Simulation summary

formula; space group; system; functional; remark; substitution energy [eV]
BaPdTe; P63/mmc; Y substituting for Ba, 1 in 8; LDA; doubtful: it includes the strain energy of another functional's geometry; 1.46
1T-titanium diselenide; P-3m1, trigonal; Si incorporated on the Ti sublattice, 1 out of 9; HSE06+D3(BJ); doubtful: it includes the strain energy of another functional's geometry; 3.07
orthorhombic Pb6Se5Te; Pmmm, orthorhombic; As incorporated on the Se sublattice (site 2 of 3), 1 out of 20; PBEsol; doubtful: the k-mesh, or the interpolation on it, may be too coarse; 1.31
monoclinic In3Al4As5Sb2; Cm, monoclinic; Cd incorporated on the In sublattice (site 2 of 3), 1 out of 9; PBEsol; -; 0.73
orthorhombic ordered Cd0.4Zn0.6O; Imm2, orthorhombic; Cu incorporated on the Zn sublattice (site 1 of 2), 1 out of 9; MACE-MPA-0 (machine-learned potential); -; 2.31
monoclinic Ag4CdGe2S7; Cc, monoclinic; Te incorporated on the S sublattice (site 6 of 7), 1 out of 14; r2SCAN+rVV10; -; 0.71
orthorhombic Ga8PAs5Sb2; Pmm2, orthorhombic; Bi incorporated on the As sublattice (site 2 of 3), 1 out of 10; LDA; doubtful: it includes the strain energy of another functional's geometry; 0.96
monoclinic Ga2AlAsSb2; P2, monoclinic; Sn incorporated on the Sb sublattice (site 3 of 3), 1 out of 8; mBEEF; doubtful: it includes the strain energy of another functional's geometry; 0.93
Ag2HgSiS4; Pmn21; In substituting for Hg, 1 in 4; HSE06; -; 0.23
tetragonal CaZnIn5; P4/mmm, tetragonal; Hg incorporated on the Zn sublattice, 1 out of 4; vdW-DF3-opt2; doubtful: it includes the strain energy of another functional's geometry; 0.16
monoclinic In5AlAs6; Pm, monoclinic; Si incorporated on the In sublattice (site 5 of 5), 1 out of 10; LDA; doubtful: it includes the strain energy of another functional's geometry; 0.97
rhombohedral Ag3Zn2Al6; R-3m, rhombohedral; Sn incorporated on the Al sublattice (next to 9 Al and 3 Zn), 1 out of 24; PBEsol; -; 0.59
Sr2AuIn3; Cm; Tl substituting for In (site 3 of 3), 1 in 12; r2SCAN; -; 0.32
rhombohedral La3ZnN; R-3c, rhombohedral; F incorporated on the N sublattice, 1 out of 6; PBEsol; -; -2.23
triclinic ordered Cd0.25Zn0.75Te; P1, triclinic; Al incorporated on the Cd sublattice, 1 out of 4; PBEsol; doubtful; 0.79
Zn3In2Se6; R3; Br substituting for Se (site 1 of 4), 1 in 18; r2SCAN; -; 1.15
ZrCl2I2; P2/c; Se substituting for Cl, 1 in 12; r2SCAN+D3(BJ); -; 2.46
CuAl2-type iron digermanide; -; Sn incorporated on the Ge sublattice, 1 out of 16; LDA; doubtful: it includes the strain energy of another functional's geometry; 0.70
orthorhombic strontium orthostannate (Sr2SnO4); Cmce, orthorhombic; Pb incorporated on the Sr sublattice, 1 out of 8; SCAN+rVV10; doubtful: it includes the strain energy of another functional's geometry; 4.39
tetragonal zinc orthotitanate; -; As incorporated on the Zn sublattice (6-fold site), 1 out of 8; HSE06; doubtful: the cell isn't fully relaxed; 3.13
orthorhombic Y5Ge6; Cmmm, orthorhombic; Si incorporated on the Ge sublattice (9-fold site), 1 out of 18; MACE-MPA-0 (machine-learned potential); -; 0.14
orthorhombic IrCuAl2; Cmme, orthorhombic; Sb incorporated on the Ir sublattice, 1 out of 8; PBEsol; doubtful: two programs disagree under PBEsol; 5.98
orthorhombic MnAu3Cu4; Pmma, orthorhombic; Fe incorporated on the Mn sublattice, 1 out of 4; BEEF-vdW; doubtful: it includes the strain energy of another functional's geometry; 0.60
zinc-blende beryllium selenide; F-43m, cubic; C incorporated on the Be sublattice, 1 out of 27; TM; doubtful: it includes the strain energy of another functional's geometry; 6.26
CsCl-type RuSi; Pm-3m; Cu substituting for Ru, 1 in 16; PET-OMat-S (machine-learned potential); -; 2.50
cubic TaIrGe; F-43m, cubic; Ru incorporated on the Ir sublattice, 1 out of 8; PBEsol; -; 1.27
orthorhombic SZO; Pnma, orthorhombic; Ta incorporated on the Zr sublattice, 1 out of 8; PBEsol; -; 2.30
low cristobalite (silicon dioxide); -; Be incorporated on the Si sublattice, 1 out of 8; r2SCAN; -; 6.62
trigonal Ga5AlP5As; P3m1, trigonal; Sn incorporated on the P sublattice (site 1 of 5), 1 out of 15; HSE06; doubtful: it includes the strain energy of another functional's geometry; 2.41
tetragonal ScTa2Al4; I4/mmm, tetragonal; Cd incorporated on the Sc sublattice, 1 out of 4; PBEsol; -; 2.52
cubic BaLa2O4; Fd-3m, cubic; Sr incorporated on the Ba sublattice, 1 out of 4; SevenNet-0 (machine-learned potential); -; -0.11
tetragonal CaSi3; I4/mmm, tetragonal; Mg incorporated on the Ca sublattice (17-fold site), 1 out of 16; HSE06; doubtful: it includes the strain energy of another functional's geometry; 1.76